DFT (PBE) predicts that monoclinic YInO3 (yttrium indate) (No. 12) has an average distance from Y to its 6 nearest neighbors of 2.314 angstrom.

r2SCAN meta-GGA gives M'-YTaO4 (P2/c) an average distance from Y to its 6 nearest neighbors of 2.320 angstrom.

DFT (PBEsol) gives YIn2Cu3O6 (C2/m) an average distance from Y to its 6 nearest neighbors of 2.267 angstrom and an average distance from In to its 6 nearest neighbors of 2.192 angstrom.

DFT (PBEsol) predicts that La2YSe3 (Immm) has an average distance from Y to its 6 nearest neighbors of 2.896 angstrom.

DFT (PBE) gives monoclinic Y2GeSiO7 (No. 8) an average distance from Y to its 6 nearest neighbors of 2.286 angstrom.

DFT (PBEsol) gives monoclinic Y2InCu3O6 (No. 12) an average distance from Y to its 6 nearest neighbors of 2.267 angstrom and an average distance from In to its 6 nearest neighbors of 2.200 angstrom.

DFT (PBE) predicts that triclinic YInAl6O12 (No. 1) has an average distance from Y to its 6 nearest neighbors of 2.225 angstrom.

DFT (PBEsol) gives GaYAlN3 (C2/m) an average distance from Y to its 6 nearest neighbors of 2.312 angstrom.